First-principles data

WC predicts that Br substituting for Cl in CsClF2 (C2/m) (1 in 8) has a calculated maximum gap around the Fermi energy of 3.457 eV and a calculated energy gap between occupied and unoccupied states of 3.457 eV. HSE06 predicts that a (10-10) thin film of ScZr8 (approximately 7 Å in thickness, {11-20}-oriented in the parent hexagonal frame, tantalum in place of the outermost zirconium) has a work function of 4.59 eV. HSE06 gives Ca4SiGeO8 (Cmmm) a crystal density of 4.152 g/cm3, an average nearest-neighbor distance of 1.950 angstrom, a lattice parameter along the a axis of 5.160 angstrom, a lattice parameter b of 11.69 angstrom, a length of lattice vector c of 5.159 angstrom and an average nearest-neighbor distance around Si (CN = 6) of 1.788 angstrom. r²SCAN gives a neutral Ni vacancy (13-fold site) in Ni6BSi2 (P31m) (27-atom cell) an average outward relaxation of the first-neighbor shell around the defect of -0.021 angstrom and a largest displacement magnitude among host-lattice atoms of 0.156 angstrom. r²SCAN predicts that neutral v_{Ga} (next to 1 As, 1 P and 2 Sb) in ordered GaP0.25As0.25Sb0.5 (Amm2) (32 atoms per supercell) has an average outward relaxation of the first-neighbor shell around the defect of -0.211 angstrom and a largest displacement magnitude among host-lattice atoms of 0.365 angstrom. r²SCAN gives Fe_{Sn} in Ag2S4SnZn (I-42m) (1/4 substitution) a net magnetic moment of the simulation cell (spin only) of 4.001 μB and a maximum local spin moment of 3.588 μB. HSE06 gives the (110) surface of W5Mo (P4/mmm) (4.5 Å film) a work function of 4.65 eV. HSE06 predicts that Hg_{Tl} (site 1 of 2) in Br3RbTl (R-3) (1/6 substitution) has a calculated maximum gap around the Fermi energy of 0.978 eV and a calculated energy gap between occupied and unoccupied states of 0.000 eV. MS1 gives the (010) BrHOSr surface (C2/m) (slab thickness = 4.2 Å) (remark: doubtful: it includes the strain energy of another functional's geometry) a surface formation energy of 0.33 J m⁻². HSE06 gives the (10-10) HgLaPd surface (P-62m) (slab thickness = 13.4 Å) (remark: doubtful: it includes the strain energy of another functional's geometry) a surface formation energy of 1.08 J m⁻². HSE06 gives the (10-10) Pd2Sc3Zn3 surface (P-62m) (slab thickness = 17.9 Å) a work function of 3.29 eV. r²SCAN gives ordered Ge0.8Sn0.1Si0.1 (Cm) a V/N of 23.6 Å³/atom.